DFT results

Formula; Symmetry; Case; Functional; Lattice parameter along the a axis [Å]; Lattice parameter b [Å]; Unit-cell parameter c [Å]; avg. dopant–NN distance (4 neighbors) [Å]; Volumetric strain based on volume per atom [%]
Al4Zn3La2Mg; C222, #21; point defect Ga_Al (site 1 of 3), 1 out of 12; r²SCAN; 6.130; 6.140; 11.04; 2.592; -0.117